Computed values

Nb2W2Mo (C2/m), -3% biaxial strain in the (001) plane, other dimensions held by PET-OMAD-S (machine-learned potential) -> strain energy per atom 49.22 meV/atom, mean in-plane stress σ_∥ (positive = tensile) -17.33 GPa
SrZn₅ (P6/mmm), in the LaZn₅ lattice by GGA-PBEsol -> calculated band gap E_g 0.00 eV
double perovskite Ba₂CaIrO₆, +1.6% strain applied along the [001] axis by GGA-PBE (remark: not the ground state) -> maximum local spin moment 1.127 Bohr magnetons, strain energy per atom 2.006 meV/atom, uniaxial stress (tension positive) 2.745 GPa
CuAl (Pm-3m) by GGA-PBE -> DOS near E_F (about ±0.2 eV) 0.349 states/eV per atom
ordered Cd₀.₅Mg₀.₅Cl₂, ultrathin sheet, under an in-plane biaxial strain of +0.8% by PET-MAD-S 1.6+D3(BJ) (machine-learned potential) -> strain energy per atom 0.754 meV/atom, average in-plane stress σ_2D (+ tensile, − compressive) 0.364 N/m
W₃ZrSi₅ (Cm) by r2SCAN meta-GGA -> crystallographic density D_x 9.650 g/cm³, mean nearest-neighbour (NN) spacing 2.566 Å, cell parameter a 9.005 Å, unit cell dimension b 3.313 Å, lattice parameter c 9.384 Å, conventional unit cell angle β 105.7 °
TiMo₂Ni₉ (R3m), +0.5% strain applied along the [0001] axis by GGA-PBEsol -> average volume per atom 11.5 A^3/atom
ordered Sn₀.₂Si₀.₈C (I4̄m2) by r2SCAN meta-GGA -> transverse acoustic velocity v_T in polycrystalline form 6.268 km s⁻¹, Θ_D (elastic) 915.1 K
Ru₂Ir₂Cu₃Al₇ (P4mm) by GGA-PBE -> cell parameter a 3.019 Å, lattice parameter c 20.75 Å, crystallographic density D_x 8.481 g/cm³, mean nearest-neighbour (NN) spacing 2.572 Å
chalcopyrite CuGaSe₂, biaxial ε_∥ = -0.8%, (001) plane by GGA-PBE -> calculated band gap E_g 0.26 eV; vs experiment: unstrained CuGaSe2 (chalcopyrite, I-42d): band gap 1.67 eV
TaWC₂ (P4/mmm), biaxial ε_∥ = +0.75%, (001) plane by PET-OMAD-S (machine-learned potential) (remark: without LO-TO splitting) -> highest-frequency Γ mode without LO–TO splitting 627 1/cm
LiFeNO₄ (Pnma) by GGA-PBEsol (remark: not the ground state) -> crystallographic density D_x 3.691 g/cm³, mean nearest-neighbour (NN) spacing 1.555 Å, cell parameter a 9.772 Å, unit cell dimension b 5.777 Å, lattice parameter c 4.488 Å, avg. NN distance at the N site (4 neighbors) 1.402 Å
Ba₂NF (P3̄m1) by r2SCAN meta-GGA -> average volume per atom 22.2 A^3/atom
AlP₃N₄ (P6̄m2) by PBE+D3(BJ) -> DOS near E_F (about ±0.2 eV) 0.259 states/eV per atom
BaSrAs4O12 (P2/m) by GGA-PBEsol -> crystallographic density D_x 5.020 g/cm³, mean nearest-neighbour (NN) spacing 1.938 Å, cell parameter a 4.923 Å, unit cell dimension b 8.530 Å, lattice parameter c 5.645 Å, conventional unit cell angle β 90.09 °
C54 TiSi₂ (Fddd), biaxial ε_∥ = +0.5%, (001) plane by GGA-PBE -> maximum distance from Si to its first-shell neighbors 2.817 Å, strain perpendicular to the (001) plane -0.124 %
Sc₂CN (R3̄m) by PET-OMat-S (machine-learned potential) -> average volume per atom 12.2 A^3/atom
In₄AsN₃ (P4̄3m), +0.75% strain applied along the [001] axis by CHGNet 0.3.0 (machine-learned potential) -> average volume per atom 19.0 A^3/atom
ordered Hf₀.₅Zr₀.₅O₂ (Pc) by rSCAN (remark: doubtful) -> m_e* 1.98 m_0
Si2GeN4 (P21/m), -1% uniaxial strain along [100] by DFT-LDA -> maximum distance from Ge to its first-shell neighbors 1.836 Å, mean strain normal to the load axis 0.285 %
CdCr2Te4 (Fd-3m) by GGA-PBEsol -> magnetization M 0.85 μB per atom
In₂GaAl₄Sb₇ (Imm2) by PET-OMAD-S (machine-learned potential) -> bulk modulus B 47 GPa
GaAl₂B₂As₅ (Imm2), -3% strain applied along the [100] axis by mBJ -> m_e* 0.39 m_0
AgCu₇O₄ (C2/m) by GGA-PBE -> formation enthalpy -0.34 eV atom⁻¹
KYAg8 (C2/m) by r2SCAN+SOC -> DOS near E_F (about ±0.2 eV) 0.301 states/eV per atom
Hf4BNS2 (P-3m1) by GGA-PBEsol (remark: doubtful) -> DOS near E_F (about ±0.2 eV) 0.118 states/eV per atom
Hf2Zr3S10, sheet, -2.4% biaxial strain in its plane by r2SCAN meta-GGA -> strain energy per atom 14.27 meV/atom, average in-plane stress σ_2D (+ tensile, − compressive) -2.605 N/m
ordered Ga₀.₅Al₀.₅As (P3m1) by HSE06@PBE -> calculated band gap E_g 1.45 eV
Pb₃SnTe₄ (P4/mmm) by AM05 -> average volume per atom 33.6 A^3/atom
Pb₃SiS₈ (R3̄m), biaxial ε_∥ = +0.8%, (0001) plane by DFT-LDA -> cell parameter a 7.652 Å, lattice parameter c 16.68 Å, crystallographic density D_x 5.337 g/cm³, mean nearest-neighbour (NN) spacing 2.457 Å, d_min(Pb–first shell) 2.672 Å, maximum distance from Pb to its first-shell neighbors 2.679 Å
γ′-Co₄N by GGA-PBE -> formation enthalpy 0.07 eV atom⁻¹
Ta3NbCo8 (R3m), no spin by GGA-PBEsol -> cell parameter a 4.693 Å, lattice parameter c 22.98 Å, crystallographic density D_x 12.58 g/cm³, mean nearest-neighbour (NN) spacing 2.473 Å